Computed values

1. La₄HF₃Cl₈ in Imm2, #44, at a pressure of 1 GPa: rVV10 calculated E_gap 3.73 eV
2. Zr₄HfCrN₆ in C2/m, #12: r²SCAN calculated E_gap 0.00 eV
3. ZrTa₂Zn₃ in P4/mmm, #123: optB86b-vdW calculated E_gap 0.00 eV
4. ScNb₂O₆ in P2₁, #4, under uniaxial strain of -1% in the [100] direction: GGA-PBEsol calculated E_gap 0.00 eV